Simulation summary

At the DFT (r2SCAN) level, orthorhombic LiCd$_{2}$GaSe$_{2}$S$_{2}$ in Fmm2, no. 42 shows a transverse speed of sound in a polycrystal of 2.026 km/s and an elastic Debye temperature of 233.3 K.
According to hybrid DFT (HSE06), a neutral missing Zn atom (v$_\text{Zn}$) (next to 1 Pt and 2 Zn) in monoclinic La$_{3}$Pt$_{2}$Zn$_{4}$ intermetallic in C2/m, no. 12 (27-atom cell, from the pure elements) (remark: doubtful: it includes the strain energy of another functional's geometry) has a defect formation energy of 1.00 eV.
According to WC, the (11$\bar{2}$0) facet of rhombohedral strontium indium phosphide (SrIn$_{2}$P$_{2}$) in R$\bar{3}$m, no. 166 (4.1 Å film) has a theoretical band gap of 1.23 eV.
According to BEEF-vdW, triclinic Ba$_{3}$Pt$_{4}$Zn$_{7}$ intermetallic in P$\bar{1}$, no. 2 has a density of states within about 0.4 eV of the Fermi level of 0.440 states/eV per atom.
At the DFT-PBEsol level, hexagonal iridium rhodium zinc silicide (IrRhZn$_{4}$Si$_{2}$) in P$\bar{6}$m2, no. 187 shows a bulk modulus of 161 GPa.
According to hybrid DFT (HSE06), the (110) surface of FeCoPdNi in P4mm (3.6 Å film) (remark: doubtful) has a spin polarisation near the Fermi level of -32.40 %.
According to DFT (r2SCAN), a neutral Hf vacancy (next to 6 Hf, 2 Ir and 6 Zn) in Hf4IrZn3 in Pmmm (32-atom cell, from the pure elements) has a defect formation energy of 1.44 eV.
At the PET-MAD-S 1.6 (machine-learned potential) level, the (010) facet of orthorhombic SrPd$_{2}$Al intermetallic in Pmmn, no. 59 (6.9 Å film) shows a surface energy of 1.16 J/m².
At the hybrid DFT (HSE06) level, the (11$\bar{2}$0) facet of rhombohedral ScHf$_{2}$Zr$_{4}$ intermetallic in R$\bar{3}$m, no. 166 (6.4 Å film) shows a density of states within about 0.2 eV of the Fermi level of 0.621 states/eV per atom.
According to optPBE-vdW, the (10$\bar{1}$0) facet of hexagonal Ti$_{2}$TaZn$_{6}$ intermetallic in P6/mmm, no. 191 (6.3 Å film) (remark: doubtful: it includes the strain energy of another functional's geometry) has a surface energy of 1.56 J/m².
At the DFT (r2SCAN) level, rhombohedral thallium tantalum fluoride (TlTaF$_{6}$) in R$\bar{3}$m, no. 166 (remark: doubtful: it includes the strain energy of another functional's geometry) shows an energy of formation of -3.19 eV per atom.
According to DFT-PBEsol, tetragonal CrCo$_{5}$Al$_{4}$ intermetallic in P4/mmm, no. 123 has a net moment of 0.33 μB per atom.
At the r2SCAN+D3(BJ) level, orthorhombic hafnium nickel bismuth antimonide (Hf$_{4}$Ni$_{4}$Bi$_{3}$Sb) in Fmm2, no. 42 shows a mean distance from Sb to its nearest neighbour of 2.572 Å.
At the hybrid DFT (HSE06) level, the (010) facet of monoclinic In$_{3}$Al$_{2}$N$_{3}$P$_{2}$ in Cm, no. 8 (3.6 Å film) shows a theoretical band gap of 2.78 eV.
At the DFT-PBEsol level, Zn on the Si site (Zn$_\text{Si}$) (next to 6 Ni and 2 Si) in monoclinic platinum nickel silicide (PtNi$_{3}$Si$_{4}$) in P2$_{1}$/m, no. 11 (1 in 16) shows a density of states within about 0.4 eV of the Fermi level of 0.262 states/eV per atom.
According to DFT (r2SCAN), the (10$\bar{1}$1) facet of rhombohedral niobium oxide (Nb$_{2}$O$_{3}$) in R$\bar{3}$, no. 148 (12.5 Å film) has a theoretical smallest direct gap of 0.563 eV.